| formula | case | theory | remark | net W loading per cycle at T = 400 °C [atoms/nm²] |
|---|---|---|---|---|
| thermal ALD of W on W(110) from W((CH3)3CN)2(N(CH3)2)2, then O2, then H2 | doses: 10 Pa for 2 s then 100 Pa for 10 s then 100 Pa for 10 s, with 5 s purges | a mean-field microkinetic model on RPBE//rev-vdW-DF2 (worse than guessing on published processes) | this model missed its lab check; the model has no sink for the precursor's carbon, so any that stays limits growth; saturation is unsure, as dense layers rebuild the surface; no growth of W; that may be false, as this functional puts deposition too far uphill | 0.00 |